First-principles data

TiSi in Pnma, Rh diffusing interstitially, axes b < c < a
functional: optB86b-vdW on r²SCAN geometries
remark: not checked against measurements
E_m along [010]: 1.36 eV
E_m (3D): 1.51 eV
formation energy of the highest transition state for Rh migration, referenced to bulk Rh: 3.97 eV

diffusion of the interstitial C along the coincidence interface of tetragonal MoSi2(110) with Ru(0001), matched at 7:19 surface cells, rotated by 4.2°, Ru strained by 1.6% and 1.3%
functional: RPBE
remark: the same calculation in r2SCAN missed its lab check; an idealized interface
defect formation energy at the boundary minus that of the same defect in bulk MoSi₂: -3.28 eV

one Cr atom on free-standing pristine monolayer 1H-MoS2, at 4% biaxial tension, where it lands, in a periodic sheet of 81 atoms
functional: r²SCAN+rVV10
remark: the spin state depends on the k-mesh
ε_HOMO relative to E_vac on the atom's side: -4.72 eV
ε_LUMO relative to E_vac on the atom's side: -4.60 eV

Mn on Si sites of the (131) twin boundary in the C54 polymorph of TiSi₂, 2.74 solute atoms per nm², with a the shortest axis and c the longest
functional: LDA + Landauer transport
remark: the same calculation in r2SCAN missed its lab check on pure metals' clean boundaries; what a magnetic solute adds depends strongly on the functional; may not be converged
RA_doped − RA_clean: 0.13 fΩ m²
specific resistance (resistance × area): 2.07 fΩ m²
average probability of electron reflection: 56.3 %
area-normalized Landauer conductance: 0.2719 ×10¹⁵ S/m²

Ge(111) slab with a single H atom adsorbed on every top-layer atom, band of the symmetric Hf-N stretch of N bonded to two C and Hf (mixed with the rock of CH3 bonded to N; symmetric N-C stretch of CH3 bonded to N; one mode per cell) at the reacting site after the step Ge-H* + Hf(NMe2)4 → Ge-Hf(NMe2)3* + HNMe2, 1.2 nm² cell
functional: r²SCAN+rVV10
remark: not checked against measurements; the product may have lower forms
integrated IR absorption intensity per cell, polarised along the surface normal: 1.3 km/mol

zinc-blende GaSb in F4̄3m, Te_{Sb}-Ga_{Sb} complex, charge -1, atom: Sb with 4 Ga at 2.64 to 2.69 Å, 4.3 Å from the defect
functional: HSE06 ΔSCF on r²SCAN geometries
remark: such values missed their lab check, which had only other elements; one k-point can split like atoms by about 0.3 eV
E_B(Sb 3d) − E_B(Sb 3d, perfect crystal): -0.32 eV

O vacancy near the interface of an amorphous Al₂O₃ layer on a MoS₂ monolayer, 3.7 Å into the amorphous Al2O3 from interface 1, total charge +1, reaction: H in the O vacancy → the vacancy + H on a nearby anion
functional: HSE06+D3(BJ) + transition-state theory with a kT/h prefactor
remark: one path at one site in one model; not checked against measurements
log10(k_f/s⁻¹) with zero-point energy correction at 125 °C: -25.5
log10(k_f/s⁻¹) with zero-point energy correction at 400 °C: -9.6
zero-point-corrected log10 of the reverse reaction rate in s⁻¹ at 125 °C: 11.0
zero-point-corrected log10 of the reverse reaction rate in s⁻¹ at 400 °C: 12.0

Os in P6₃/mmc, one nitrogen atom captured by a single vacancy, vacancies in equilibrium, under 1 bar each of NH3 and H2, if no compound forms
functional: r2SCAN
remark: not checked against measurements
log10 of the nitrogen solubility (atoms per host atom) at 100 °C: -67.0
log10 of the nitrogen solubility (atoms per host atom) at 400 °C: -36.5
log10 of the nitrogen solubility (atoms per host atom) at 800 °C: -22.1

amorphous oxide with a metal composition of In:Ga:Zn = 2:1:3, In atom (bonded to 6 O; 3.72 Å from the defect) at an O vacancy (charge +2; the missing O was bonded to 2 In and 2 Zn; nearest metals Zn at 1.8 Å, In at 2.6 Å, Zn at 2.6 Å, In at 2.7 Å and In at 3.4 Å)
functional: r2SCAN
remark: such values missed their lab check, which had only other elements; a learned potential made the glass; includes a lasting rearrangement of the glass
¹¹⁵In NMR quadrupolar coupling parameter C_Q: -249 MHz
asymmetry parameter of the nuclear quadrupole interaction: 0.61

the gas-phase ion-pair formation e⁻ + In(NMe2)3 → In(NMe2)2⁻ + NMe2⁺ (rearranged) + e⁻
functional: PBE0-D3(BJ)//ωB97X-D3(BJ)
remark: not checked against measurements
thermochemical threshold E_th(0 K): 6.10 eV

ferroelectric orthorhombic HfO₂, Oᵢ-Oᵢ complex, charge +1, spin 1/2, about C1 symmetry, nucleus: Hf with 8 O at 1.99 to 2.28 Å, 2.97 Å from the atom with the most spin
functional: HSE06
remark: this charge is never the stable one; the electron may be partly the host's own; the isotropic part lacks core polarization
¹⁷⁷Hf isotropic hyperfine parameter a_iso: 8.47 MHz
axial part (A∥ − A_iso)/2 of the ¹⁷⁷Hf hyperfine tensor: 1.79 MHz

interstitial H in amorphous Sn-Zn oxide (Sn:Zn = 1:1), charge +1, as a hydroxyl whose O is bonded to Zn at 2.01 Å, Sn at 2.01 Å, with the next O 1.66 Å from H
functional: r2SCAN
remark: a learned potential made the glass; this method's wavenumbers just missed their lab check
O-H stretching mode frequency (harmonic): 2973 cm-1
O-H bond length: 1.002 Å
Q_B(H): 0.63 e

Si-I, Oᵢ-Fᵢ complex, net spin 0 μB at charge +1 and 1 μB at charge 0
functional: DD-r²SCAN
remark: one charge is never the lowest (negative U)
charge-state transition level (0/+) referenced to the VBM: 0.99 eV
charge-state transition level (0/+) under the CBM: 0.16 eV

m-ZrO₂, Tc_{Zr}, net spin 3 μB at charge 0 and 2 μB at charge -1
functional: HSE06
configuration coordinate displacement ΔQ for the 0/-1 transition: 1.26 amu^½ Å
largest atomic displacement between the 0 and -1 charge states: 0.13 Å

ZB InAs, Cr_{In}, charge +1, 2 unpaired electrons, no free-carrier scattering, 1e20 defects/cm³
functional: HSE06 (partly with r²SCAN force constants) + T-matrix and Boltzmann transport
remark: the same calculation in r2SCAN missed its lab check on dopants that give free carriers; the defect's scattering is probably a little low; leaves out scattering by the defect's spin or reorientation
average phonon-defect scattering rate at 0.5 THz due to force-constant changes only: 0.10 ns⁻¹
average phonon-defect scattering rate at 1 THz due to force-constant changes only: 2.8 ns⁻¹
average phonon-defect scattering rate at 1.5 THz due to force-constant changes only: 23 ns⁻¹
average phonon-defect scattering rate at 2 THz due to force-constant changes only: 43 ns⁻¹

NiSi₂ in Fm3̄m, random substitution of nickel by cobalt, 2.9 per 100 lattice sites, or 9% of the Ni sites
functional: PBEsol
theoretical density: 4.90 g/cm3
volumetric strain with respect to the ideal crystal with an equal number of sites (error bar of at least 0.5 percentage points): -0.6 %

4H-SiC, V_{Si}-P_{Si} complex, 4H polytype, charge -1, Cs symmetry
functional: r2SCAN
d_min(P–C) at the defect: 1.697 Å
net spin magnetic moment: 2 μ_B

step CH₃OH* + I* → CH₃O* + HI* on Mo(321) with a preadsorbed I coverage of 5.4 nm⁻², 1.11 nm² cell
functional: r²SCAN+rVV10//rev-vdW-DF2
remark: not checked against measurements
ΔE_r (each adsorbed species calculated separately): 0.39 eV

process S(O)₂(OH)(OOH) + SiH(GeH₃)₃ → H₂SO₄ + Si(OH)(GeH₃)₃ in the aqueous phase, undissociated molecules at 1 mol/L in pure water, no explicit solvent
functional: PBE0-D3(BJ)/SMD//B3LYP-D4
remark: checked against only a few measurements
reaction Gibbs energy Δ_rG at 25 °C: -412.2 kJ mol⁻¹

amorphous In-Zn oxide (In:Zn = 1:2), Zn atom (bonded to 4 O; 3.01 Å from the defect) at interstitial H (charge -1; as a hydroxyl; nearest metals Zn at 2.2 Å, Zn at 2.2 Å, Zn at 2.6 Å, In at 2.7 Å and In at 2.9 Å)
functional: LAK on r²SCAN geometries
remark: such values missed their lab check; a learned potential made the glass; it may ionize in a larger cell; metals trap two of the electrons, and in HSE06 such forms are almost never as stable as charge +1
nuclear quadrupole coupling constant C_Q of ⁶⁷Zn: -13.1 MHz

amorphous oxide with a metal composition of In:Ga:Zn = 1:3:6, Ga atom (bonded to 4 O at 1.83 to 1.89 Å) (the highest in coupling of 3 such), defect-free, quenched sample 5
functional: LAK on r²SCAN geometries
remark: such values missed their lab check; a learned potential made the glass
⁷¹Ga quadrupole coupling constant (C_Q): 14.1 MHz

Ge4Se3S in P-1, interstitial Zn, an ordered alloy, with the pure elements as reservoirs
functional: r²SCAN+rVV10 with HSE06 band edges
remark: a lower state may be missing; not checked against measurements
midgap formation energy: 0.88 eV
most stable charge state with the Fermi level at midgap: 0.00 e

amorphous oxide of Ga and Zn in the atomic ratio 1:1, O atom (bonded to 2 Ga and 1 Zn; to 3 Ga and 1 Zn without the defect; 3.05 Å from the defect) at an O vacancy (charge 0; the missing O was bonded to 2 Ga and 1 Zn; nearest metals Ga at 1.2 Å, Ga at 1.7 Å, Zn at 2.7 Å, Ga at 3.1 Å and Zn at 3.3 Å)
functional: LAK on r²SCAN geometries
remark: such values missed their lab check; a learned potential made the glass
¹⁷O C_Q: 3.95 MHz

second intermediate in the aqueous cleavage of the Hf-N bond of HfF3-NH2 (a cluster model of the oxidised surface of a nitride of Hf) by HF2⁻, 3 further explicit waters, etchant at 1 mol/L, a path on which the metal first binds the new group; at this point: with the bond whole and a new group other than water on the metal
functional: B3LYP-D4/C-PCM
Hf-N bond distance (bond to the leaving group): 2.359 Å

uncovered (111) face of CoSi₂ with a terminal silicon–cobalt–silicon trilayer, surface Co atom (bonded to 6 Si, and to Cl and W of the adsorbate; 0.5 Å below the adsorbate-free surface's top heavy atom) beside reacted WOCl4 (split into Cl2OW (on Co and Si), Cl (on Si) and Cl (on Co and Si)), coverage 0.91 per nm²
functional: r²SCAN+rVV10
remark: other products may be lower
min. Co-Si bond distance: 2.31 Å
longest Co–Si bond length: 2.44 Å
interatomic distance of the Co-Cl bond (substrate to adsorbate): 2.40 Å
interatomic distance of the Co-W bond (substrate to adsorbate): 2.59 Å

amorphous oxide of Ga and Zn in the atomic ratio 1:2, Zn atom (bonded to 4 O; 2.38 Å from the defect) at interstitial H (charge +1; as a hydroxyl; nearest metals Zn at 2.4 Å, Zn at 2.5 Å, Zn at 2.6 Å, Zn at 3.2 Å and Zn at 3.2 Å)
functional: HSE06 on r²SCAN geometries
remark: such values missed their lab check; a learned potential made the glass
nuclear quadrupole coupling constant C_Q of ⁶⁷Zn: 21.4 MHz

amorphous oxide with a metal composition of In:Ga:Zn = 1:4:1, Ga atom (bonded to 5 O; to 6 O without the defect; 2.30 Å from the defect) at an O vacancy (charge 0; the missing O was bonded to 1 In, 2 Ga and 1 Zn; nearest metals Ga at 1.5 Å, Zn at 1.7 Å, Ga at 2.3 Å, In at 2.3 Å and Ga at 3.5 Å)
functional: HSE06 on r²SCAN geometries
remark: such values missed their lab check; a learned potential made the glass
⁷¹Ga quadrupole coupling constant (C_Q): 19.3 MHz

ZnInGaO4 in R3m, Au on In's site, ordered model, neutral, averaged over directions
functional: PBEsol (partly with r²SCAN force constants) + T-matrix and Boltzmann transport
remark: the same calculation in r2SCAN missed its lab check; the real, disordered material conducts heat much less well
defect concentration n_d that lowers κ_L by 10% at 300 K: 5.9e+19 per cm³

amorphous oxide with a metal composition of In:Ga:Zn = 5:1:3, In atom (with a share of the trapped electrons; neighbours O at 2.12, 2.15, 2.17 and 2.21 Å; nearest metal In at 2.91 Å; 3.73 Å from the defect) at an O vacancy holding one H (charge -1; as H on metal; the missing O was bonded to 2 In and 2 Zn; nearest metals Zn at 1.7 Å, Zn at 2.0 Å, In at 2.3 Å, In at 2.4 Å and Ga at 3.5 Å)
functional: r2SCAN
remark: not checked against measurements; a learned potential made the glass; it may ionize in a larger cell; metals trap two of the electrons, and in HSE06 such forms are almost never as stable as charge +1; without the cell's charged background, about 0.2 eV higher per unit of positive charge; with the core hole its sign may differ
In 1s XPS binding energy shift (initial-state approximation) referenced to the mean of all In sites in the defect-free film: 0.19 eV
initial-state In 1s core-level binding energy shift relative to the same atom in the defect-free structure: 0.33 eV

amorphous oxide of Ga and Zn in the atomic ratio 1:5, 12 O atoms (those within 4 Å of the defect) at an O vacancy holding one H (charge -1; as H on metal; the missing O was bonded to 4 Zn; nearest metals Zn at 1.9 Å, Zn at 2.0 Å, Zn at 2.1 Å, Zn at 2.2 Å and Zn at 3.4 Å)
functional: r2SCAN
remark: not checked against measurements; a learned potential made the glass; it may ionize in a larger cell; metals trap two of the electrons, and in HSE06 such forms are almost never as stable as charge +1; without the cell's charged background, about 0.2 eV higher per unit of positive charge
initial-state contribution to the mean oxygen 1s binding-energy shift from the same atoms in the absence of the defect: -0.11 eV

α-cristobalite SiO₂(101) surface with 4.9 single silanol groups per nm², C atom (in C7H14HfN3; bonded to H, 2 C and Hf; one of 5 alike) of the adsorbed product of the step O-Hf(C5H5)(NMe2)2* + N2H4 → O-Hf(C5H5)(NMe2)(NHNH2)* + HNMe2 (earlier: HfCp(NMe2)3 binds at O-H and loses NMe2 as HNMe2), coverage 0.61 per nm²
functional: HSE06 ΔSCF on r²SCAN+rVV10 geometries
remark: not checked against measurements; the product may have lower forms
BE(C 1s) − BE(C 1s of C bonded to H, 2 C and Hf in gaseous HfCp(NMe2)3): 0.59 eV

amorphous Hf0.5Zr0.5O2 on amorphous SiO2, O atom (bonded to 1 Si at 1.65 Å and 2 Hf at 2.09 to 2.58 Å; 3.5 Å from the defect's centre; 0.9 Å into the amorphous SiO2 from the interface) at interstitial H (charge +1; 2.0 Å into the amorphous SiO2 from the interface) in a stack
functional: r²SCAN ΔSCF on HSE06 geometries
remark: atoms' shifts narrowly missed their lab check; one small model of the interface; includes this model's interface dipole; not converged with the cell's size
O 1s BE shift (reference: mean peak position inside the amorphous Hf₀.₅Zr₀.₅O₂, defect absent): 1.24 eV